Simulation summary

crystal & system & theory & remark & E$_{b}$,rev [eV] \\
\hline
mono-F-terminated Si(111), one F per top-layer Si & etch step (*Si)3SiF + H(g) → (*Si)2SiHF + *Si• (H• breaking the Si-Si back bond), surface area of 1.15 nm² per cell & rev-vdW-DF2//r2SCAN+rVV10 & r2SCAN+rVV10 missed its lab check on barriers; its electronic state is in doubt; semilocal DFT tends to lower or remove radicals' barriers; the saddle may be that of another motion & 1.07 \\